Simulation summary

Compound	Symmetry	Case	Functional	Remark	Result
dinickel silicide (Ni2Si)	Pnma	one H atom captured by the Ni monovacancy, lowest in energy of the symmetry-distinct Ni sites, H coordination: 2 Ni + 1 Si	r2SCAN meta-GGA	-	vibrational energy ħω of H in the fixed host (lowest of three modes) 44 meV; vibrational energy ħω of H in the fixed host (middle of three modes) 151 meV; vibrational energy ħω of H in the fixed host (highest of three modes) 158 meV
AlN2Ti	I41/amd	one H atom captured by the Ti monovacancy, H coordinated to 1 N, one Al atom shifted from its own site onto the Ti sublattice	r2SCAN meta-GGA	-	vibrational energy ħω of H in the fixed host (lowest of three modes) 102 meV; vibrational energy ħω of H in the fixed host (middle of three modes) 105 meV; vibrational energy ħω of H in the fixed host (highest of three modes) 400 meV
vanadium carbide (VC)	Fm-3m	one H atom captured by the C monovacancy, H adjacent to 6 V	r2SCAN meta-GGA	run without spin, though r2SCAN would give the crystal moments	vibrational energy ħω of H in the fixed host (lowest of three modes) 90 meV; vibrational energy ħω of H in the fixed host (middle of three modes) 90 meV; vibrational energy ħω of H in the fixed host (highest of three modes) 90 meV
titanium diboride (TiB2)	P6/mmm	migration of the H interstitial, highest saddle point for diffusion in the (001) plane, H coordinated by 2 B and 2 Ti	r2SCAN meta-GGA	-	vibrational energy ħω of H in the fixed host (lower of two modes across the path) 195 meV; vibrational energy ħω of H in the fixed host (higher of two modes across the path) 259 meV
tungsten carbide (WC)	P-6m2	migration of the H interstitial, highest saddle point on the [001] migration path, H adjacent to 1 C	r2SCAN meta-GGA	-	vibrational energy ħω of H in the fixed host (lower of two modes across the path) 95 meV; vibrational energy ħω of H in the fixed host (higher of two modes across the path) 235 meV
ruthenium dioxide (RuO2)	P42/mnm	migration of the H interstitial, rate-limiting transition state for 3D diffusion, H adjacent to 1 O	r2SCAN meta-GGA	run without spin, though r2SCAN would give the crystal moments	vibrational energy ħω of H in the fixed host (lower of two modes across the path) 174 meV; vibrational energy ħω of H in the fixed host (higher of two modes across the path) 361 meV
rhodium aluminide (RhAl)	Pm-3m	H in an interstitial position (H(i)), ground-state configuration, H adjacent to 2 Rh	r2SCAN meta-GGA	-	vibrational energy ħω of H in the fixed host (lowest of three modes) 46 meV; vibrational energy ħω of H in the fixed host (middle of three modes) 46 meV; vibrational energy ħω of H in the fixed host (highest of three modes) 256 meV
titanium (Ti)	P63/mmc	migration of the H interstitial, rate-limiting transition state for 3D diffusion, H adjacent to 3 Ti	r2SCAN meta-GGA	-	vibrational energy ħω of H in the fixed host (lower of two modes across the path) 195 meV; vibrational energy ħω of H in the fixed host (higher of two modes across the path) 204 meV
nickel monoaluminide (NiAl)	Pm-3m	one H atom captured by the Ni monovacancy, H adjacent to 1 Ni	r2SCAN meta-GGA	-	vibrational energy ħω of H in the fixed host (lowest of three modes) 95 meV; vibrational energy ħω of H in the fixed host (middle of three modes) 95 meV; vibrational energy ħω of H in the fixed host (highest of three modes) 193 meV
Hf	P63/mmc	interstitial H, most stable site, H next to 4 Hf	r2SCAN meta-GGA	-	vibrational energy ħω of H in the fixed host (lowest of three modes) 142 meV; vibrational energy ħω of H in the fixed host (middle of three modes) 164 meV; vibrational energy ħω of H in the fixed host (highest of three modes) 164 meV
molybdenum phosphide (MoP)	P-6m2	migration of the H interstitial, rate-limiting transition state for 3D diffusion, H with 1 P and 2 Mo neighbors	r2SCAN meta-GGA	-	vibrational energy ħω of H in the fixed host (lower of two modes across the path) 213 meV; vibrational energy ħω of H in the fixed host (higher of two modes across the path) 235 meV
titanium aluminide (TiAl)	P4/mmm	migration of the H interstitial, rate-limiting transition state for 3D diffusion, H with 2 Al and 1 Ti neighbors	r2SCAN meta-GGA	run without spin, though r2SCAN would give the crystal moments	vibrational energy ħω of H in the fixed host (lower of two modes across the path) 158 meV; vibrational energy ħω of H in the fixed host (higher of two modes across the path) 189 meV